Q: What does r²SCAN+rVV10 give for a surface Cu atom (bonded to 9 Cu, and to S of the adsorbate; level with the adsorbate-free surface's top heavy atom) beside intact adsorbed SO2 on clean Cu(111) (surface coverage 1.14 nm⁻²)?
A: The shortest bond length Cu-Cu is 2.43 Å, the longest bond length Cu-Cu is 2.74 Å and the bond length Cu-S (to the adsorbate) is 2.25 Å.